DFT results

## single-layer NbOI2 with the NbOI2 structure, under +4% uniaxial strain along the halogen-bridged direction, M–O chain axis clamped, relaxed from polar starting geometry
HSE06 on r2SCAN+rVV10 geometries results
remark: not checked against measurements
in-plane polarization P_2D: 103 pC/m
Z_eff per metal atom over its polar displacement: 9.4 e

## single layer of NbOI2-structured NbOClBr with Cl and Br alternating on the bridging sites and the metal atoms paired across Cl, after relaxation of an initially polar structure
HSE06 on r2SCAN+rVV10 geometries results
remark: not checked against measurements
in-plane polarization P_2D: 133 pC/m
Z_eff per metal atom over its polar displacement: 9.6 e